Formula & Symmetry & Method & Remark & Pugh's ratio B/G & Longitudinal wave speed cL [km/s] & Shear sound velocity [km/s] & Debye sound velocity vD [km/s] & ΘD [K] & Minimum phonon thermal conductivity [W m-1 K-1] \\
\hline
YPd₆O₈ & Fm-3m & DFT (r2SCAN) & metallic, and in good metals electrons carry most of the heat & 4.68 & 5.60 & 2.28 & 2.58 & 314 & 0.94 \\
La3Ag4Si4 & Immm & DFT (r2SCAN) & metallic, and in good metals electrons carry most of the heat & 1.86 & 4.76 & 2.66 & 2.96 & 315 & 0.71 \\
Ba₂MgZn₄In₃ & P-4m2 & DFT (r2SCAN) & metallic, and in good metals electrons carry most of the heat & 2.01 & 3.51 & 1.92 & 2.14 & 216 & 0.47 \\
La₂TiIr₃Si₄ & P-4m2 & DFT (r2SCAN) & metallic, and in good metals electrons carry most of the heat & 3.69 & 4.74 & 2.11 & 2.39 & 270 & 0.72 \\
La2InSn8 & P4/mmm & DFT (r2SCAN) & metallic, and in good metals electrons carry most of the heat & 2.86 & 3.19 & 1.56 & 1.75 & 170 & 0.37 \\
Sr3AgAu3 & C2/m & DFT (r2SCAN) & metallic, and in good metals electrons carry most of the heat & 2.54 & 2.93 & 1.49 & 1.67 & 164 & 0.36 \\
Sr₄Cu & Pm-3m & DFT (r2SCAN) & metallic, and in good metals electrons carry most of the heat & 2.34 & 3.02 & 1.58 & 1.76 & 145 & 0.26 \\
Ca₅Al₃ & I4/mcm & DFT (r2SCAN) & metallic, and in good metals electrons carry most of the heat & 1.69 & 5.40 & 3.11 & 3.45 & 326 & 0.65 \\